Crystal & Case & Theory & Remark & Passivation reaction energy (negative if exothermic) exchanging atoms with O₂ molecules and H₂ molecules at a Fermi level at mid-gap of Si [eV] & ΔE_pass (from H₂O, 1/2 H₂ released, E_F at Si midgap, negative if exothermic) [eV] \\
\hline
Si dangling bond (backed by two O and one Si) with added OH near the interface of SiO2 on Si(001) (model 2) & 0.9 Å into the amorphous SiO2 from interface 1 & HISS & one site in one model; the defect moves or rebonds away from this site; the site was built around H, so may be tight; a lower structure may be missing; not checked against measurements & -3.99 & -1.23 \\